compound, system, functional, remark, E_act (adsorbed reactants → TS) [eV], TS energy relative to isolated reactants [eV], ΔE‡_rev [eV]
α-cristobalite SiO2(101) slab terminated by 4.9 single Si–OH groups per nm² of surface, "etch step (*NH)(*O)2SiF + HCl(g) → (*NH)(*O)SiClF + *OH (HCl breaking the Si-O back bond; NH in place of one of the site's O neighbours), computational cell spanning 1.63 nm² in the surface plane", HSE06-D3(BJ)//r2SCAN+rVV10 with a CCSD(T) cluster correction, r2SCAN+rVV10 missed its lab check on barriers, 1.70, 1.35, 0.43